Simulation summary

amorphous InGaZnO4 (cooled at 270 K/ps), In atom (with a share of the trapped electrons; neighbours O at 2.08, 2.10 and 2.23 Å; nearest metal Zn at 2.66 Å; 1.57 Å from the defect) at an O vacancy holding one H (charge -1; as H on metal; the missing O was bonded to 1 In and 3 Zn; nearest metals In at 1.6 Å, In at 1.8 Å, Zn at 2.0 Å, Zn at 3.6 Å and In at 3.9 Å) by LAK on r²SCAN geometries (remark: such values missed their lab check, which had only other elements; a learned potential made the glass; metals trap two of the electrons, and in HSE06 such forms are almost never as stable as charge +1; includes a lasting rearrangement of the glass) → quadrupole coupling C_Q of ¹¹⁵In 334 MHz, field-gradient asymmetry η 0.88